DFT results

When Hf<sub>3</sub>V<sub>3</sub>Al<sub>6</sub>C<sub>10</sub> (space group P-3m1, no. 164) is calculated with GGA-PBEsol, the density of electronic states g(E) within roughly 0.4 eV on either side of the Fermi level is 0.230 states/eV per atom.

When TaMoCN (space group P-6, no. 174) is calculated with vdW-DF2, the density of electronic states g(E) within roughly 0.4 eV on either side of the Fermi level is 0.190 states/eV per atom.

When ordered CuS<sub>0.5</sub>Se<sub>0.5</sub> (space group P3m1, no. 156) (-0.75% isotropic strain within the (0001) plane) is calculated with GGA-PBEsol, the density of electronic states g(E) within roughly 0.4 eV on either side of the Fermi level is 0.322 states/eV per atom, the ΔE vs. the undeformed cell is 1.231 meV/atom and the average in-plane stress (tensile positive) is -1.265 GPa.

We ran GGA-PBEsol on ZrPtSi (space group P4<sub>2</sub>22, no. 93) (uniaxial [100] strain of -0.5%) and found that its density of electronic states g(E) within roughly 0.4 eV on either side of the Fermi level is 0.690 states/eV per atom, its ΔE vs. the undeformed cell is 0.122 meV/atom and its uniaxial normal stress (compression negative) is -0.393 GPa.